DFT (r2SCAN) predicts that As2O5 (space group P212121) has an incompressibility of 96 GPa. In the lab, it shows a bulk modulus of 78.1 GPa.
DFT (r2SCAN) predicts that Mn<sub>3</sub>Ga<sub>2</sub>Al (space group Cmmm) has an incompressibility of 100 GPa.
DFT (r2SCAN) gives Ca<sub>2</sub>(O<sub>2</sub>)F<sub>2</sub> (space group Cmce) an incompressibility of 99 GPa.
r2SCAN+rVV10 predicts that IrOs<sub>3</sub>Te<sub>8</sub> (space group R-3) has an incompressibility of 141 GPa.
DFT (r2SCAN) predicts that CaRuO<sub>4</sub> (space group Pbcn) has an incompressibility of 86 GPa.
DFT (r2SCAN) predicts that C<sub>6</sub>H<sub>2</sub>N<sub>2</sub>TeBr<sub>2</sub> (space group P2<sub>1</sub>/c) has an incompressibility of 9 GPa.
r2SCAN+rVV10 predicts that Cd<sub>2</sub>Pb<sub>2</sub>As<sub>3</sub>P (space group C2) has an incompressibility of 53 GPa.
DFT (r2SCAN) gives Mn4Co3 (space group R-3) an incompressibility of 170 GPa.